DFT results

Within WC, SrIn (C2/m) is found to have a volume per atom of 34.9 Å³/atom.